Simulation summary

| Crystal | Symmetry | System | Method | Remark | Result |
|---|---|---|---|---|---|
| alpha-Al2O3 | R-3c | N on O's site next to a vacancy of Al, charge -1, spin 1/2, about C1 symmetry, nucleus: Al with 5 O at 1.82 to 2.02 Å and 1 N at 2.00 Å, 2.0 Å from the atom with the most spin | DD-PBE0 on HSE06 geometries | - | quadrupole coupling eQVzz/h of ²⁷Al 3.35 MHz; net spin on the atom (in its Voronoi cell) -0.001 electrons |
| wurtzite AlN | P63mc | arsenic atom occupying a nitrogen lattice site (As_{N}), charge +3, spin 1/2, about C1 symmetry, nucleus: Al with 3 N at 1.83 to 1.87 Å and 1 As at 2.28 Å, 2.28 Å from the atom with the most spin | PBEsol on HSE06 geometries | - | quadrupole coupling eQVzz/h of ²⁷Al 11.0 MHz; net spin on the atom (in its Voronoi cell) 0.004 electrons |
| anatase TiO2 | - | aluminum atom occupying a titanium lattice site (Al_{Ti}), charge 0, spin 1/2, about Cs symmetry, nucleus: Al with 6 O at 1.85 to 1.94 Å, part of the defect, 1.94 Å from the atom with the most spin | r2SCAN on HSE06 geometries | a lower, rearranged state exists | quadrupole coupling eQVzz/h of ²⁷Al 1.08 MHz; net spin on the atom (in its Voronoi cell) -0.007 electrons |
| alpha-quartz SiO2 | P3221 | pair made of an aluminum atom occupying a silicon lattice site and an aluminum atom occupying a silicon lattice site (Al_{Si}–Al_{Si}), charge -1, spin 1/2, about C1 symmetry, nucleus: Al with 4 O at 1.70 to 1.81 Å, part of the defect, 1.81 Å from the atom with the most spin | r2SCAN on HSE06 geometries | - | quadrupole coupling eQVzz/h of ²⁷Al 8.88 MHz; net spin on the atom (in its Voronoi cell) -0.007 electrons |
| monoclinic HfO2 | P21/c | pair made of an aluminum atom occupying a hafnium lattice site and the hydrogen interstitial (Al_{Hf}–H_{i}), charge +1, spin 1/2, about C1 symmetry, nucleus: Al with 6 O at 1.87 to 2.18 Å, part of the defect, 2.93 Å from the atom with the most spin | HSE06 | a lower, rearranged state exists | quadrupole coupling eQVzz/h of ²⁷Al 6.97 MHz; field-gradient asymmetry η 0.22; net spin on the atom (in its Voronoi cell) -0.003 electrons; net p spin on the atom (in its PAW sphere) -0.001 electrons; net d spin on the atom (in its PAW sphere) -0.001 electrons |
| diamond cubic Si | Fd-3m | Al on Si's site next to S on Si's site, charge 0, spin 1/2, about Cs symmetry, nucleus: Al with 3 Si at 2.41 to 2.42 Å and 1 S at 2.43 Å, part of the defect, 4.07 Å from the atom with the most spin | HSE06 | - | quadrupole coupling eQVzz/h of ²⁷Al 18.3 MHz; field-gradient asymmetry η 0.06; net spin on the atom (in its Voronoi cell) 0.014 electrons; net p spin on the atom (in its PAW sphere) 0.002 electrons |
| β-Si3N4 | P63/m | Al on Si's site, charge 0, spin 1/2, about Cs symmetry, nucleus: Al with 4 N at 1.81 to 1.91 Å, part of the defect, 1.91 Å from the atom with the most spin | HSE06 | - | quadrupole coupling eQVzz/h of ²⁷Al 7.91 MHz; field-gradient asymmetry η 0.43; net spin on the atom (in its Voronoi cell) -0.002 electrons; net s spin on the atom (in its PAW sphere) -0.002 electrons; net p spin on the atom (in its PAW sphere) -0.004 electrons; net d spin on the atom (in its PAW sphere) 0.002 electrons |